Simulation summary

Cu2AgAu7AlO2 (R3m) was studied in r²SCAN+rVV10, where its net spin moment equals 0.00 μ_B/atom. Within DFT-r2SCAN, Li8B18O (#12) is found to have a decomposition energy (negative if stable) of 9 meV atom⁻¹. GaSeCl (#58) was studied in a fit to the RPA's screening (on r²SCAN's bands), where its reciprocal screening length equals 1.21 Å⁻¹. Within r²SCAN+rVV10, Pb3Po2Se (#164) is found to have a net spin moment of 0.00 μ_B/atom.